DFT results

| compound | case | theory | remark | net Rh growth per cycle (300 °C) [atoms/nm²] | net Rh growth per cycle (400 °C) [atoms/nm²] |
|---|---|---|---|---|---|
| thermal ALD of Rh on Rh(211) from [RhCl(CO)2]2, then H2 | doses: 10 Pa for 2 s then 100 Pa for 10 s, with 5 s purges | a mean-field microkinetic model on rev-vdW-DF2 (worse than guessing on published processes) | this model missed its lab check; every site acts as a step edge in the model; the model has no sink for the precursor's carbon, so any that stays limits growth; unlimited, CVD-like growth from an endless supply of gas | 260 | 8800 |